r2SCAN meta-GGA predicts that trigonal Mg4Pd3Pt2 [P-3m1, No. 164] has a states at the Fermi level of 0.29 per eV per atom.
r2SCAN meta-GGA gives tetragonal Pd3Pt2 [I4/mmm, No. 139] a states at the Fermi level of 1.46 per eV per atom.
r2SCAN meta-GGA predicts that monoclinic C3Ge3Nb4Zr2 [C2/c, No. 15] has a states at the Fermi level of 0.48 per eV per atom.
r2SCAN meta-GGA gives orthorhombic AsSeTm [Pnma, No. 62] a states at the Fermi level of 0.009 per eV per atom.
r2SCAN meta-GGA predicts that orthorhombic Ag9Ba3In2 [Immm, No. 71] has a states at the Fermi level of 0.47 per eV per atom.
r2SCAN meta-GGA gives Ba2Cu2AsP [P-6m2] a states at the Fermi level of 0.10 per eV per atom.
r2SCAN meta-GGA predicts that monoclinic Au5In6 [C2/m, No. 12] has a states at the Fermi level of 0.39 per eV per atom.
r2SCAN meta-GGA gives Ti4Mo2C3As3 [C2/c] a states at the Fermi level of 0.32 per eV per atom.
r2SCAN meta-GGA gives cubic CrVZn4 [F-43m, No. 216] a states at the Fermi level of 0.47 per eV per atom.
r2SCAN meta-GGA gives Ca2Ag5Ga2 [P4/mmm] a states at the Fermi level of 0.45 per eV per atom.
r2SCAN meta-GGA gives tetragonal Pd14SnTi [P4/mmm, No. 123] a states at the Fermi level of 0.87 per eV per atom.
r2SCAN meta-GGA gives CaPd4Sn6 [I-42m] a states at the Fermi level of 0.53 per eV per atom.
r2SCAN meta-GGA gives tetragonal AlMg3Sr2Zn4 [P-4m2, No. 115] a states at the Fermi level of 0.52 per eV per atom.
r2SCAN meta-GGA gives tetragonal Co4Ga [I4/m, No. 87] a states at the Fermi level of 0.68 per eV per atom.
r2SCAN meta-GGA gives cubic perovskite BaGeO3 [Pm-3m] a states at the Fermi level of 0.007 per eV per atom.
r2SCAN meta-GGA gives tetragonal GaPdSc2 [P4/mmm, No. 123] a states at the Fermi level of 0.47 per eV per atom.
r2SCAN meta-GGA predicts that orthorhombic GeInPt4Sc2 [Amm2, No. 38] has a states at the Fermi level of 0.32 per eV per atom.
r2SCAN meta-GGA gives tetragonal AlPdY6 [I4/mmm, No. 139] a states at the Fermi level of 0.73 per eV per atom.
r2SCAN meta-GGA gives tetragonal Fe4Mn [I4/m, No. 87] a states at the Fermi level of 0.76 per eV per atom.
r2SCAN meta-GGA gives orthorhombic MgNiSi3 [Cmmm, No. 65] a states at the Fermi level of 0.22 per eV per atom.
r²SCAN+rVV10 predicts that trigonal CrTe2Tl [P-3m1, No. 164] has a states at the Fermi level of 0.15 per eV per atom.
r2SCAN meta-GGA predicts that orthorhombic CaGa4MgPt2 [Amm2, No. 38] has a states at the Fermi level of 0.32 per eV per atom.
r2SCAN meta-GGA gives hexagonal AuMn4N2Ni [P-6m2, No. 187] a states at the Fermi level of 0.34 per eV per atom.
r2SCAN meta-GGA gives monoclinic Ba6FO5 [C2/m, No. 12] a states at the Fermi level of 0.19 per eV per atom.